[r²SCAN+rVV10] a rearranged form of amorphous Si3N4 with F and NH, after adsorbing 6.9 HF per nm², 1.16 nm² cell (remark: a rebuilt layer, which a real surface needn't reach; from a provisional projection; one patch of a glass that a learned potential made): mean H-N ICOHP (added H bonded to 1 N) = -8.88 eV, mean H-N bond order ICOBI (added H bonded to 1 N) = 0.84